DFT results

| Formula | Space group | Method | Relative mass taken up as O2 in the first step [%] |
|---|---|---|---|
| ZnGe2P2 | I41/amd | r2SCAN | 35.2 |
| Cd3K2As4 | Ibam | r2SCAN+rVV10 | 2.5 |